DFT-r2SCAN gives Ta$_3$Al$_2$C [P4$_1$32] (calculated at 600 K) a median mean free path of heat-carrying phonons of 47 nm, a median group velocity v$_g$ of the heat carriers of 3.1 km s⁻¹ and a κ-weighted median phonon relaxation time of 15 ps.
r2SCAN+U gives Co$_2$TeO$_3$ [C2/c] (calculated at 600 K) a median mean free path of heat-carrying phonons of 17 nm, a median group velocity v$_g$ of the heat carriers of 2.4 km s⁻¹ and a κ-weighted median phonon relaxation time of 5.9 ps.